{"compound": "adsorbed TaCl5 on bare Rh(111)", "system": "coverage 1.01 per nm², intact", "method": "r²SCAN+rVV10", "shortest bond from adsorbate Ta to surface Rh [Å]": 2.45, "shortest bond from adsorbate Cl to surface Rh [Å]": 2.39, "largest change in Ta-Cl bond length on adsorption [Å]": 0.336}